{"formula": "Ag4AlGa", "sg": "Pmc2_1", "xc": "PBEsol", "enthalpy of formation [eV/atom]": -0.07}
{"formula": "Ga5N2As2Sb", "sg": "Cm", "xc": "PBEsol", "enthalpy of formation [eV/atom]": -0.11}
{"formula": "Sc2HfSiO7", "sg": "Cm", "xc": "MACE-MPA-0 (machine-learned potential)", "enthalpy of formation [eV/atom]": -3.46}
{"formula": "Zr6TeSSe10", "sg": "P1", "xc": "rev-vdW-DF2", "enthalpy of formation [eV/atom]": -1.35}
{"formula": "ThPt2B2C", "sg": "I4/mmm", "xc": "PBEsol", "enthalpy of formation [eV/atom]": -0.68}
{"formula": "AlTa2W5", "sg": "Pm", "xc": "LAK", "remark": "doubtful: it includes the strain energy of another functional's geometry", "enthalpy of formation [eV/atom]": -0.01}
{"formula": "SrSiV2O8", "sg": "P-3", "xc": "r2SCAN", "enthalpy of formation [eV/atom]": -2.82}
{"formula": "Hf5Te4", "sg": "I4/m", "xc": "PET-MAD-S 1.6 (machine-learned potential)", "enthalpy of formation [eV/atom]": -0.72}
{"formula": "V2MoAu", "sg": "P4/nmm", "xc": "HSE06", "remark": "doubtful: it includes the strain energy of another functional's geometry", "enthalpy of formation [eV/atom]": -0.08}
{"formula": "Mg3La4Sc", "sg": "P4/mmm", "xc": "PBEsol", "enthalpy of formation [eV/atom]": -0.04}
{"formula": "CsMo3S3", "sg": "P6_3/m", "xc": "PBEsol", "enthalpy of formation [eV/atom]": -0.90}
{"formula": "Ba4Mg4AlGa3", "sg": "I4mm", "xc": "WC", "remark": "doubtful: it includes the strain energy of another functional's geometry", "enthalpy of formation [eV/atom]": -0.34}
{"formula": "V3PdCu", "sg": "I4mm", "xc": "r2SCAN", "enthalpy of formation [eV/atom]": -0.12}
{"formula": "TiRuPtAl", "sg": "P4mm", "xc": "MS1", "remark": "doubtful: it includes the strain energy of another functional's geometry", "enthalpy of formation [eV/atom]": -1.01}
{"formula": "HfPdAgIn", "sg": "F-43m", "xc": "PET-OMAD-S (machine-learned potential)", "enthalpy of formation [eV/atom]": -0.41}
{"formula": "PbGeSi14C4", "sg": "P1", "xc": "PBEsol", "remark": "doubtful: it relaxed to a cell whose proportions differ from the given one's by over 8%", "enthalpy of formation [eV/atom]": 0.29}
{"formula": "Zr2Ti3Ge4", "sg": "P21/c", "xc": "LDA", "remark": "doubtful: it includes the strain energy of another functional's geometry", "enthalpy of formation [eV/atom]": -0.90}
{"formula": "Co4Pt3Pd2Ni", "sg": "P4/mmm", "xc": "PBEsol", "enthalpy of formation [eV/atom]": -0.02}
{"formula": "Cu2Ga2TeS3", "sg": "C2", "xc": "WC", "remark": "doubtful: it includes the strain energy of another functional's geometry", "enthalpy of formation [eV/atom]": -0.49}
{"formula": "Zr5TiZn4", "sg": "P4/mmm", "xc": "PBEsol", "enthalpy of formation [eV/atom]": -0.22}
{"formula": "Nb3VAs4Te4", "sg": "C2", "xc": "PET-OMat-S (machine-learned potential)", "enthalpy of formation [eV/atom]": -0.44}
{"formula": "GaB4As5", "sg": "Imm2", "xc": "HSE06", "remark": "doubtful: it includes the strain energy of another functional's geometry", "enthalpy of formation [eV/atom]": -0.08}
{"formula": "SnS", "sg": "I4/m", "experiment": "SnS (Pnma): formation enthalpy = -24 kcal/mol (298 K)", "xc": "r²SCAN+rVV10", "enthalpy of formation [eV/atom]": -0.47}
{"formula": "Y4HfZrAs5P", "sg": "Cm", "xc": "MACE-MPA-0 (machine-learned potential)", "enthalpy of formation [eV/atom]": -1.41}
{"formula": "Mg5Zn", "sg": "P-6m2", "xc": "r2SCAN", "enthalpy of formation [eV/atom]": 0.01}
{"formula": "YSc4", "sg": "I4/mmm", "xc": "r²SCAN+SOC", "enthalpy of formation [eV/atom]": 0.07}
{"formula": "Al2BAs3", "sg": "Imm2", "xc": "LAK", "remark": "doubtful: it includes the strain energy of another functional's geometry", "enthalpy of formation [eV/atom]": -0.27}
{"formula": "HfZrTiPd2Ni2As4", "sg": "Pm", "xc": "r2SCAN", "enthalpy of formation [eV/atom]": -0.85}
{"formula": "Cs2MoOF5", "sg": "I4mm", "xc": "HSE06", "enthalpy of formation [eV/atom]": -2.79}
{"formula": "TaNbSbO7F", "sg": "Amm2", "xc": "SCAN+rVV10", "enthalpy of formation [eV/atom]": -2.67}
{"formula": "La2AgAs", "sg": "Cmcm", "xc": "HSE06", "remark": "doubtful: it includes the strain energy of another functional's geometry", "enthalpy of formation [eV/atom]": -0.98}
{"formula": "cubic double perovskite Ba2YNbO6", "xc": "r2SCAN", "enthalpy of formation [eV/atom]": -3.45}